SiO2/Si(110) interface, O atom (bonded to 2 Si at 1.61 to 1.64 Å with an angle of 137°; 2.6 Å from the defect's centre; 5.4 Å into the amorphous SiO2 from the interface) at an O vacancy (charge 0; 4.7 Å into the amorphous SiO2 from the interface) in a stack
functional: PBEsol ΔSCF on HSE06 geometries
remark: atoms' shifts narrowly missed their lab check; one small model of the interface
ΔE_B(O 1s) referenced to the average line position inside the a-SiO2 layer without the defect: -0.12 eV
initial-state component of the O 1s binding-energy shift, referenced to the average peak position inside the pristine a-SiO2: 0.12 eV
final-state shift ΔE_FS(O 1s) vs. the mean line inside a-SiO2 without the defect: -0.24 eV

B3-type AlN with Dy at 33.3% cation-site occupancy, zero stress, one Al32Dy16N48 special quasirandom structure (SQS)
functional: r2SCAN+rVV10
mean Al charge state from Bader partitioning, positive for electron loss: 2.48 e
mean Dy charge state from Bader partitioning, positive for electron loss: 1.85 e
mean N charge state from Bader partitioning, positive for electron loss: -2.27 e

decomposition of adsorbed CCHCH(C)O to adsorbed CCHCHO and adsorbed atomic carbon on the Ir(111) surface
functional: harmonic transition-state theory on optB88-vdW//rev-vdW-DF2
remark: the same calculation in rev-vdW-DF2 missed its lab check on barriers
lg(k_fwd/s⁻¹) at 200 °C: 8.0
lg(k_fwd/s⁻¹) at 300 °C: 8.9
lg(k_fwd/s⁻¹) at 400 °C: 9.6
300 °C reverse rate constant per site at unit coverages, log10(k/s⁻¹): 0.7

gaseous MoO2EtCl, name: chloro(ethyl)dioxomolybdenum
functional: ωB97X-D3(BJ)
Hirshfeld partial charge on molybdenum: 0.89 e
Hirshfeld charge on each O atom: -0.33 e
Hirshfeld charge on the ethyl group: -0.06 e
Hirshfeld partial charge on chlorine: -0.18 e

a-SiO2 (4.1 OH/nm²), band of the Si-O stretch of OH bonded to Si (mixed with the motion of the slab's own bonds; one mode per cell) at the reacting site after the step O-H* + (O)2HfCl2* → (O)3HfCl* + HCl (earlier: HfCl4 binds at O-H and loses Cl as HCl, then the grafted group loses Cl as HCl to another O-H), cell area 1.5 nm²
functional: r2SCAN+rVV10
remark: such values missed their lab check in r2SCAN+rVV10; one small patch, and a learned potential made the glass; the product may have lower forms
ν̃_harm: 952 cm^-1
harmonic wavenumber after deuteration (H → D): 931 cm^-1

monoclinic hafnium oxide, N replacing O neighboring interstitial H (N(O)–H(i)), charge +2, on the O site with 3 Hf at 2.04 to 2.14 Å, atom: N with 1 H at 1.02 Å, 1 O at 1.49 Å and 2 Hf at 2.17 to 2.27 Å, part of the defect
functional: r2SCAN ΔSCF
remark: such values missed their lab check
N 1s core-level binding energy shift relative to substitutional N on the O site in charge state -1: 4.77 eV
initial-state N 1s binding-energy shift with respect to the N_O defect with charge -1: 4.01 eV
final-state screening term in ΔE_B(N 1s) relative to N_O(q = -1): 0.76 eV

otherwise clean Ge0.875Sn0.125(001)(2×1) of an unrelaxed epilayer lattice-locked to germanium, −1.9% biaxial strain, reaction Cl* + H* → HCl(g) (recombinative desorption) at the two atoms of one dimer (Ge-Cl and Ge-H), 2.56 nm² surface cell
functional: HSE06-D3(BJ)//r2SCAN+rVV10
remark: not checked against measurements; one random arrangement of the alloy
energy of reaction to the separated products: 1.83 eV
pre-desorption reaction energy (to adsorbed products): 1.52 eV
product desorption energy: 0.31 eV

surface step CuCl* + H* → Cu* + HCl* on the Cu(111) surface
functional: optB88-vdW//rev-vdW-DF2
remark: this method puts whole depositions too far uphill
Δ_rE for separately adsorbed species: 1.15 eV

OH-terminated a-WO3 (4.1 OH/nm²) as a model for tungsten native oxide, reaction Hf(MeCp)2Me2 → Hf(MeCp)2Me* + Me* (Hf(MeCp)2Me2 = dimethylbis(methylcyclopentadienyl)hafnium), cell footprint 1.46 nm², gas pressure set to 10 Pa
functional: transition-state theory on HSE06-D3(BJ)//r2SCAN+rVV10
remark: r2SCAN+rVV10 missed its lab check on sticking probabilities; one patch of a glass that a learned potential made; the product can fall back, so it assumes a further step that takes 1 s; with estimated vibrations
log10 of the net rate per site in s⁻¹ at 150 °C, ignoring competing reactions: -0.9
log10 of the net rate per site in s⁻¹ at 250 °C, ignoring competing reactions: -2.2
log10 of the net rate per site in s⁻¹ at 350 °C, ignoring competing reactions: -4.2
log10 of the net rate per site in s⁻¹ at 450 °C, ignoring competing reactions: -5.7

dipolar dissociation (DD) channel e⁻ + RhF2Cl → Cl⁻ + [RhF2]⁺ + e⁻ (gas phase)
functional: CCSD(T)//ωB97X-D3(BJ)
remark: not checked against measurements
E_th (thermochemical, 0 K): 9.28 eV

pristine TiN(100), ordered monolayer of the thiol C18H38S (R-SH → RS* + ½ H2, R = octadecyl)
functional: optB88-vdW on rev-vdW-DF2 geometries
remark: not checked against measurements; a small difference, which magnifies errors
reaction energy per additional molecule as coverage goes from 3.20 to 3.74 nm⁻² (negative if favourable): -2.9 eV
reaction energy per additional molecule as coverage goes from 3.74 to 4.48 nm⁻² (negative if favourable): -4.0 eV

N_O in amorphous In-Ga-Zn-O (In:Ga:Zn = 2:2:1), oxygen position formerly bound to one zinc atom at 2.13 Å and three indium atoms at 2.12, 2.19 and 2.25 Å
functional: HSE06 (relaxed in HSE06)
remark: a learned potential made the glass; not checked against measurements, and a related check on crystals missed; the RPA puts such levels lower in energy; one site in one model
(+/−) level's depth below the conduction band minimum: 0.85 eV

clean amorphous Al2O3, Cl atom (bonded to Al of the surface) of reacted HCl (split into Cl (on Al) and H (on O)), 0.90 nm⁻² coverage
functional: PBEsol ΔSCF on r2SCAN+rVV10 geometries
remark: not checked against measurements; one small patch, and a learned potential made the glass; other products may be lower
ΔBE(Cl 2p3/2) vs. Cl bonded to H in HCl(g): -2.99 eV

two-layer SnSe2 with antiparallel alignment and atomic planes ordered AbC AcB from bottom to top, out-of-plane pressure of 4 GPa, stacking labeled bottom to top, anions in uppercase
functional: DFT-LDA
remark: not checked against measurements
energy of the valence band top measured from the vacuum level above: -5.835 eV
conduction band minimum relative to the top vacuum level: -5.443 eV

gas-phase dissociation CuCl(NCMe)⁻ → CuCl⁻ + MeCN, NCMe: acetonitrile
functional: ωB97M-V//ωB97X-D3(BJ)
remark: not checked against measurements
reaction energy for dissociation at 0 K: 0.82 eV

Cl_O in orthorhombic Hf0.5Zr0.5O2 between TiN(111) electrodes with 5.6 extra O per nm², host: orthorhombic Hf0.5Zr0.5O2, site coordination: 2 Hf + 1 Zr, distance from electrode surface plane: 7.3 Å at interface 1, density: 6.3×10¹³ cm⁻²
functional: r2SCAN meta-GGA
remark: one site in one model; not checked against measurements
E_form (E_F = electrode Fermi level, μ referenced to molecular Cl2 and O2): 5.63 eV

NbF4(C2H4)⁻ formation by electron attachment to gas-phase NbF5(C2H4) with loss of a neutral fluorine atom
functional: r2SCAN-D4//ωB97X-D3(BJ)
remark: not checked against measurements
E_th (thermochemical, 0 K): 2.81 eV

amorphous SiO2 with one OH group per six Si atoms (Si36O75H6 model), reaction Si-OH + HF → Si-F + H2O of one molecule with one Si-OH bond, at one 1.62 Å bond selected for a low transition-state energy, attacked Si coordinated by 4 O, leaving O by 1 H and 1 Si, Si–O–H angle 118°
functional: rev-vdW-DF2 on r2SCAN+rVV10 geometries
remark: the same calculation in r2SCAN+rVV10 missed its lab check on reaction energies; the glass is a bond-switching model
ΔE_r (free gas + empty glass → reacted glass + free gaseous byproduct, < 0 if favorable): -0.26 eV

amorphous In-Ga-Zn-O (In:Ga:Zn = 2:1:3), Ga atom (bonded to 4 O; to 5 O without the defect; 3.83 Å from the defect) at interstitial H (charge -1; as a hydroxyl; nearest metals Zn at 2.5 Å, Zn at 2.5 Å, Zn at 2.6 Å, In at 2.7 Å and In at 2.7 Å)
functional: LAK on r2SCAN geometries
remark: such values missed their lab check; a learned potential made the glass; metals trap two of the electrons, and in HSE06 such forms are almost never as stable as charge +1; includes a lasting rearrangement of the glass
nuclear quadrupole coupling constant C_Q of ⁷¹Ga: -23.5 MHz

AbA CaC-stacked van der Waals heterostructure of monolayer MoSSe (Se-Mo-S, Se side down) on monolayer MoSe2, stacking listed bottom to top, anions in uppercase, layers strained to a common in-plane lattice constant
functional: optB86b-vdW
remark: not checked against measurements; sensitive to the choice of valence shells
energy relative to AbA BcB stacking: -0.90 meV per unit cell
interlayer spacing d (between the facing atomic planes): 3.194 Å

organosilicate glass (SiCOH) with CH3/Si = 1 (Si22C22O33H66 model), reaction Si-O + HBr → Si-Br + H-O of one molecule with one Si-O bond, at one 1.64 Å bond picked for a low transition state, with the attacked Si bonded to O at 1.61, O at 1.64, O at 1.64 and C at 1.84 Å, and the leaving O to 2 Si at an angle of 127° to the bond
functional: PBE0-D3(BJ) on r2SCAN+rVV10 geometries
remark: not checked against measurements; the glass is a bond-switching model
ΔE(free molecule + empty glass → pre-reaction complex): -0.51 eV

bromine transfer from adsorbed SiBr2I2 to the Si-terminated TiSi(210) surface (b < c < a setting) to form adsorbed SiBrI2
functional: RPBE//rev-vdW-DF2
remark: an adsorbate has partly split; an earlier saddle may be higher; it probably has a faster way to split; the saddle is mainly another motion than the bond's breaking
transition-state energy relative to the adsorbed reactant: 0.07 eV

an extra Co atom in porous organosilicate glass (SiCOH) with two methyl groups to three Si, charge +2, mean over cells' lowest sites
functional: r2SCAN meta-GGA
remark: this method missed its lab check; the glass is a bond-switching model
minimum interatomic distance to Co: 2.03 Å

IGZO (InGaZnO4) in P2/m, No. 10, W replacing In neighboring interstitial H (W(In)–H(i)), cation-ordered structure, In site coordinated by 6 O, average distance 2.19 Å, total magnetic moment 1 μB for q = +3 and 2 μB for q = +2
functional: r2SCAN meta-GGA
remark: the pair isn't bound at some charges; such barriers missed their lab check, and real ones can be far lower
classical hole capture barrier at charge +2 from the configuration coordinate diagram: 0.18 eV

hafnium nitride (HfN) in Fm-3m, No. 225, boron atoms randomly occupying nitrogen lattice sites, N-site fraction 6%, overall site fraction 2.9/100, no phonons, direction-averaged
functional: LDA + Kubo-Greenwood on PBEsol geometries
remark: not checked against measurements
residual electrical resistivity: 4.8 μΩ cm
residual resistivity per unit defect concentration: 1.7 μΩ cm per % of sites

Si(001)(2×1)-H, loss peak (mostly the Ge-H stretch of GeH2 bonded to two Si; the higher in wavenumber of 2 such) in the infrared difference spectrum (after less before, reacting groups only, field normal to the surface, 20 cm-1 line width) of the step H* + H* → H2(g) (with one atom from each of two neighbouring top atoms that aren't dimerised (SiH-H and GeH-H); each site atom also has an outer H), cell area 2.4 nm²
functional: r2SCAN+rVV10
remark: the product may have lower forms
ν̃_harm: 2122 cm^-1

interstitial oxygen just below the aluminum-terminated (110) surface of Al3Ti, most favorable subsurface site in the 2.15–4.3 Å depth range for the most weakly adsorbed atom at a coverage of 5.7 O atoms per nm² (4 per supercell), the rest left on the surface
functional: rev-vdW-DF2
lowest of the three vibrational frequencies of O (host atoms fixed): 406 cm^-1
second lowest of the three O normal-mode frequencies in a rigid host: 425 cm^-1
ν_max(O) (highest of 3 modes, fixed host): 536 cm^-1

gas-phase reaction In(NiPr2)3 → In(NiPr2)2 + NiPr2
functional: PBE0-D3(BJ)
remark: not checked against measurements
BDE at 298 K: 203.6 kJ mol⁻¹
ΔS of reaction at T = 298 K and p = 1 bar: 216 J/(mol K)

pseudomorphic cobalt on vanadium (110)
functional: rev-vdW-DF2
remark: the same calculation in r2SCAN+rVV10 missed its lab check on wetting
ΔE_f (ML 1) per atom vs. unstrained bulk metal, negative for wetting: -0.21 eV
per-atom energy of added monolayer 2 with the unstrained bulk metal as zero: 0.25 eV
change in surface energy on adding the first monolayer, relative to the bulk metal: -0.53 J m-2
cohesive energy per atom of the first monolayer on the substrate, including film–substrate bonding, vs. free atoms (positive = bound): 5.38 eV
E_buried − E_overlayer per film atom, for the first monolayer under the top substrate layer: 0.23 eV

the gas-phase dissociative ionization e⁻ + SbCl2(NCO) → SbCl(NCO)⁺ + Cl + 2 e⁻
functional: ωB97M-V//ωB97X-D3(BJ)
remark: not checked against measurements
E_th (thermochemical, 0 K): 11.53 eV

isolated neutral C–Ir atom pair, lowest-energy state found, zero impact parameter, as a function of c.m. collision energy
functional: scalar-relativistic r2SCAN
remark: not checked against measurements; lacks spin-orbit coupling, which matters here
distance of closest approach at 1 eV: 1.262 Å
distance of closest approach at 3 eV: 1.231 Å
distance of closest approach at 10 eV: 1.151 Å
distance of closest approach at 30 eV: 1.022 Å
distance of closest approach at 100 eV: 0.834 Å

clean Mo(110), reaction toluidine → C7H8N* + H* (by C-H scission; toluidine = p-toluidine), cell footprint 1.12 nm², gas pressure set to 10 Pa
functional: transition-state theory on optB88-vdW//r2SCAN+rVV10
remark: r2SCAN+rVV10 missed its lab check on sticking probabilities
Arrhenius activation energy E_a with the adsorbed state as initial state, T = 250 °C: 0.47 eV
base-10 logarithm of the unimolecular rate constant from the adsorbed state in s⁻¹ at 250 °C: 8.1
log10(k_rev/s⁻¹) at 250 °C: 1.6
log10 of the reactive sticking probability at 250 °C: 0.0